Computed values

1. elementary step HCOOH* → HCOO* + H* on Cl-covered Ir(111) with 7.8 preadsorbed Cl atoms per nm², supercell area of 1.03 nm²: harmonic transition-state theory on rev-vdW-DF2 (remark: this method missed its lab check on clean surfaces' barriers; the search may have missed a lower arrangement of the layer) log10 of the forward rate constant in s⁻¹ at 200 °C 1.7, log10 of the forward rate constant in s⁻¹ at 300 °C 3.2, log10 of the forward rate constant in s⁻¹ at 400 °C 4.4, log10(k_rev/s⁻¹) at 300 °C, per site at unit coverages 6.6, log10 γ (reaction probability per gas-phase collision with the surface, no blocking by the layer, 300 °C) -10.0
2. Mo(N(CH3)2)4(a) → Mo(N(CH3)2)3(a) + N(CH3)2(a) on Mo(321) at an H precoverage of 10.8 nm⁻², supercell area of 1.67 nm²: harmonic transition-state theory on r²SCAN+rVV10//rev-vdW-DF2 (remark: the same calculation in rev-vdW-DF2 missed its lab check on clean surfaces' barriers; may be too fast, as any rise to the separated fragments isn't counted) log10 of the forward rate constant in s⁻¹ at 200 °C 10.2, log10 of the forward rate constant in s⁻¹ at 300 °C 10.6, log10 of the forward rate constant in s⁻¹ at 400 °C 10.9, log10 γ (reaction probability per gas-phase collision with the surface, no blocking by the layer, 300 °C) 0.0
3. ALD surface step RuCl4* + Al* → RuCl3* + AlCl* on Ru(0001) with 13.8 nm⁻² of preadsorbed Al, supercell area of 1.02 nm²: harmonic transition-state theory on rev-vdW-DF2 (remark: this method missed its lab check on clean surfaces' barriers; the surface itself rearranges; the barrier may be too low, as DFT didn't follow the whole path; may be too fast, as any rise to the separated fragments isn't counted) log10 of the forward rate coefficient in s⁻¹ per surface site at 200 °C, for unit coverages of the reactants 4.8, log10 of the forward rate coefficient in s⁻¹ per surface site at 300 °C, for unit coverages of the reactants 6.3, log10 of the forward rate coefficient in s⁻¹ per surface site at 400 °C, for unit coverages of the reactants 7.4
4. breakdown of RhCl(PF3)2* into RhCl(PF3)* and PF3* on an Rh(111) surface carrying a preadsorbed Al layer of 11.4 atoms per nm², supercell area of 1.57 nm²: harmonic transition-state theory on r²SCAN+rVV10//rev-vdW-DF2 (remark: the same calculation in rev-vdW-DF2 missed its lab check on clean surfaces' barriers; the surface itself rearranges; the layer rearranges into a lower form than its reference; an adsorbed state may be short-lived; it may split as it lands; counts from the reactant's rearranged layer; the top may be too high, as its layer is in a higher form than the reactant's; the search may have missed a lower arrangement of the layer; the slab's lower magnetic state isn't used; may be too fast, as any rise to the separated fragments isn't counted) log10 of the forward rate constant in s⁻¹ at 200 °C 1.0, log10 of the forward rate constant in s⁻¹ at 300 °C 3.2, log10 of the forward rate constant in s⁻¹ at 400 °C 4.7